Computed values

| Crystal | Space group | System | Functional | Result |
|---|---|---|---|---|
| tetragonal Cs2K3AuO2Te | P-4m2 | - | HSE06 | E_form -1.03 eV/atom |
| C10H14MgN4O8 | P-1 | +1.5% biaxial strain in the (001) plane, other dimensions held | HSE06+D3 | average distance from each atom to its closest neighbor 1.140 Å; smallest first-neighbour distance of hydrogen 0.972 Å; maximum distance from H to its first-shell neighbors 1.084 Å |
| rhombohedral In2Al5As6Sb | R3m | [1-100] axis strained uniaxially by -0.75% | r2SCAN | average transverse strain 0.184 % |
| trigonal ordered MoS0.5Te1.5 | P3m1 | under biaxial strain of +2% in the (0001) plane | LDA | theoretical band gap 0.00 eV |